Simulation summary

According to PBE0-D3(BJ), the gas-phase reaction NiCl2(cod) → NiCl2 + cod (cod: 1,5-cyclooctadiene) (remark: a ground state's spin is unsure) has a shortest Ni-C distance to the leaving group in the reactant geometry of 2.311 Å, a largest Ni-C separation between the centre and the leaving ligand in the reactant of 2.366 Å, a Σ(Wiberg-Mayer bond orders) to the leaving ligand of 0.65, a Bader fragment charge of the leaving ligand before dissociation of 0.25 e and an electronic bond dissociation energy without fragment relaxation of 188 kJ mol⁻¹.